## Y₃Co₂Sn₃ intermetallic (space group C2/m)
r2SCAN results
volume: 22 Å³ per atom